DFT results

abstraction ZrF4(g) + SiCl3(g) → ZrF3(g) + SiCl3F(g); ωB97X-D3(BJ); length of the reacting Zr–F bond in the first reactant 1.90 Å; Mayer bond index for the Zr-F bond that reacts in the first reactant 0.92; Hirshfeld atomic charge on zirconium in reactant 1 1.06 e
product complex in the Zr(SiCl3)F3 + SiCl3F silylation channel of the gas-phase ZrF4 + Si2Cl6 reaction, S = 0; ωB97X-D3(BJ); Zr-F internuclear distance for the bond broken in going from reactants to products 2.44 Å; Mayer bond index of the Zr-F bond that the reaction cleaves 0.13; interatomic distance for the Si–Si bond that undergoes cleavage 4.20 Å; Mayer BO for the Si-Si bond that undergoes cleavage 0.00; separation of the zirconium and silicon atoms between which the reaction forms a bond 2.71 Å; Zr-Si Mayer bond order (bond formed by the reaction) 0.67